Simulation summary

We ran r2SCAN on Sn4GeSiC2 in Pm and found that its density of states within about 0.4 eV of the Fermi level is 0.215 states/eV per atom.
We ran HSE12s on Ga substituting for Sn in Sr2Ni4SnAs3 in P-4m2 (1 in 4) and found that its density of states within about 0.4 eV of the Fermi level is 0.410 states/eV per atom.
When a Hf-on-Nb substitution in VNb2TaC4 in P4/mmm (on 1 of 8 sublattice sites) is calculated with HSE03 (remark: doubtful: the cells may differ in a second way, such as a distortion that only some of them made, so their differences needn't come from the stated change), the density of states within about 0.4 eV of the Fermi level is 0.359 states/eV per atom.
We ran r2SCAN on substitutional Ga in hexagonal close-packed Ni (on 1 of 36 sublattice sites) and found that its density of states within about 0.4 eV of the Fermi level is 1.375 states/eV per atom, its spin polarisation near the Fermi level is -75.59 %, its net spin moment of the cell is 22.55 μB and its largest spin moment on one atom is 0.742 μB.
When a neutral La-on-Ir antisite defect in LaCoIrGe2 in I-4m2 (25-atom supercell) is calculated with HSE06, the density of states within about 0.4 eV of the Fermi level is 0.317 states/eV per atom.
We ran optPBE-vdW on a neutral Au monovacancy (site 2 of 3) in Au5Ag6Cu in Immm (36-atom supercell) and found that its density of states within about 0.4 eV of the Fermi level is 0.273 states/eV per atom.
When a neutral N-on-P antisite in V4CP2N in P-3m1 (32-atom cell) is calculated with r2SCAN+rVV10, the density of states within about 0.4 eV of the Fermi level is 0.593 states/eV per atom.
When a Se-on-S substitution (site 3 of 4) in In5S7 in C2/m (on 1 of 21 sublattice sites) is calculated with PBEsol, the density of states within about 0.4 eV of the Fermi level is 0.153 states/eV per atom.
We ran AM05 on a neutral Si vacancy in Ta3Si2 in P4/mbm (30-atom cell) and found that its density of states within about 0.4 eV of the Fermi level is 0.464 states/eV per atom.
We ran vdW-DF-cx on Pt4Cu2Al9 in P-1 and found that its density of states within about 0.4 eV of the Fermi level is 0.214 states/eV per atom.
When Na substituting for Hf in rock-salt HfC in Fm-3m (1 in 16) is calculated with HSE06, the density of states within about 0.4 eV of the Fermi level is 0.210 states/eV per atom.
We ran r2SCAN on a neutral Nb-on-Ta antisite defect (site 1 of 2) in ordered Ta0.75Nb0.25W in Pmmm (32-atom supercell) and found that its density of states within about 0.4 eV of the Fermi level is 0.734 states/eV per atom.
We ran PBEsol on Cu substituting for Ni (site 2 of 4) in Pt3PdNi4 in P4mm (25% Cu) and found that its density of states within about 0.4 eV of the Fermi level is 1.298 states/eV per atom, its spin polarisation near the Fermi level is -38.76 %, its net spin moment of the cell is 3.385 μB and its largest spin moment on one atom is 0.826 μB.
When an Au-on-Pd substitution (site 1 of 2) in Pd2In in Pnma (on 1 of 16 sublattice sites) is calculated with optPBE-vdW, the density of states within about 0.4 eV of the Fermi level is 0.369 states/eV per atom.
When a neutral Cu monovacancy in ScTiCu4Al2 in P4/mmm (32-atom supercell) is calculated with HSEsol, the density of states within about 0.4 eV of the Fermi level is 0.262 states/eV per atom.
When Ta3W3C2N4 in P3m1 is calculated with PBEsol, the density of states within about 0.4 eV of the Fermi level is 0.177 states/eV per atom.
When ScCuIn in P63/mmc is calculated with HSE06, the density of states within about 0.4 eV of the Fermi level is 0.523 states/eV per atom.
We ran r2SCAN+D3(BJ) on a vanadium-on-W substitution (7-fold site) in MoW2O8 in Amm2 (on 1 of 6 sublattice sites) and found that its density of states within about 0.4 eV of the Fermi level is 0.220 states/eV per atom.
When Sc4Pt2PdCu in R-3m is calculated with PBEsol, the density of states within about 0.4 eV of the Fermi level is 0.668 states/eV per atom.
We ran vdW-DF2 on a neutral Si monovacancy (5-fold site) in Ba2ZnGa4Si3 in P-4m2 (30-atom supercell) and found that its density of states within about 0.4 eV of the Fermi level is 0.374 states/eV per atom.
When Ca2Pd3Ag in R-3m is calculated with r2SCAN+rVV10, the density of states within about 0.4 eV of the Fermi level is 0.390 states/eV per atom.
When In substituting for Si in CrB-type YSi in Cmcm (1 in 16) is calculated with HSE06, the density of states within about 0.4 eV of the Fermi level is 0.433 states/eV per atom.
We ran PBEsol on neutral interstitial N in La6RhSb2 in P31m (27-atom supercell) and found that its density of states within about 0.4 eV of the Fermi level is 1.067 states/eV per atom.
We ran HSE06 on a Sn-on-Ta substitution in TiAl3-type TaPd3 (Sn doping level: 20%) and found that its density of states within about 0.4 eV of the Fermi level is 0.305 states/eV per atom.